TbOsO₄ in P2₁/c, No. 14 | DFT-r2SCAN (remark: 4f moments left out) | net spin moment: 0.0 μB/atom
BaCaAu₂As₂ in Pnnm, No. 58 | DFT-r2SCAN | net spin moment: 0.0 μB/atom
AgZn2(PO4)2 in I4cm | DFT-r2SCAN | net spin moment: 0.0 μB/atom
Co₂Hf₂NbN₅ in Cmc2₁, No. 36 | DFT-r2SCAN | net spin moment: 0.0 μB/atom
Ni12Be5AlSi6 in P3 | DFT-r2SCAN | net spin moment: 0.0 μB/atom
Ga3Te2 in C2/m | r2SCAN+rVV10 | net spin moment: 0.0 μB/atom
Rh₅AuC₄ in C2/m, No. 12 | DFT-r2SCAN | net spin moment: 0.0 μB/atom
BaMgSn₂Se₆ in P3̄1m, No. 162 | DFT-r2SCAN | net spin moment: 0.0 μB/atom
TcPd₅ in C2/m, No. 12 | DFT-r2SCAN | net spin moment: 0.0 μB/atom
PtHf₂S₅ in P1̄, No. 2 | r2SCAN+rVV10 | net spin moment: 0.0 μB/atom
NiSi₂Sb in P2₁/m, No. 11 | r2SCAN+rVV10 | net spin moment: 0.0 μB/atom
Ni₂Pd₉AlTe₂ in P4/mmm, No. 123 | DFT-r2SCAN (remark: the magnetic order is undecided) | net spin moment: 0.2 μB/atom
Sr₇Ru₂O₁₂ in R32, No. 155 | DFT-r2SCAN | net spin moment: 0.0 μB/atom
In₂NbO₅ in P1, No. 1 | DFT-r2SCAN | net spin moment: 0.0 μB/atom
MnAlBO₅ in P1̄, No. 2 | r2SCAN+U | net spin moment: 0.0 μB/atom
GaMoTe2 in Cmmm | r2SCAN+rVV10 | net spin moment: 0.0 μB/atom
Mn₂Hf₃MoN₃ in Cmme, No. 67 | DFT-r2SCAN | net spin moment: 0.0 μB/atom
Os2Si3 in P-4c2 | DFT-r2SCAN | net spin moment: 0.0 μB/atom
Nb₅VS₈ in Pmna, No. 53 | DFT-r2SCAN | net spin moment: 0.0 μB/atom
Zn₇NiO₈ in Cm, No. 8 | r2SCAN+U | net spin moment: 0.0 μB/atom
Ca₅GeP₂ in I4̄m2, No. 119 | DFT-r2SCAN | net spin moment: 0.0 μB/atom
MoNi₃As₃ in C2/m, No. 12 | r2SCAN+rVV10 | net spin moment: 0.0 μB/atom
Ni3ScF15 in P63 | DFT-r2SCAN | net spin moment: 0.0 μB/atom
La2MgPtSe5 in P21 | r2SCAN+rVV10 | net spin moment: 0.0 μB/atom
Li₄SrIn₄Ge₄ in P3̄m1, No. 164 | DFT-r2SCAN | net spin moment: 0.0 μB/atom
tetragonal yttrium niobate | DFT-r2SCAN | net spin moment: 0.0 μB/atom
Zr₂CrAg in P4/n, No. 85 | DFT-r2SCAN | net spin moment: 0.0 μB/atom
Na4WSe4S in Pna21 | DFT-r2SCAN | net spin moment: 0.0 μB/atom
Sc₄B₃Bi in P321, No. 150 | DFT-r2SCAN (remark: the magnetic order is undecided) | net spin moment: 0.2 μB/atom
ScCuSi in P-62m | DFT-r2SCAN | net spin moment: 0.0 μB/atom
YPtCu₄ in F4̄3m, No. 216 | DFT-r2SCAN | net spin moment: 0.0 μB/atom
La₂ZrO₅ in P2₁/m, No. 11 | DFT-r2SCAN | net spin moment: 0.0 μB/atom